Computed values

Q: What does r²SCAN+U give for NiRh₃O₈ in No. 69?
A: The formation energy is -0.96 eV per atom.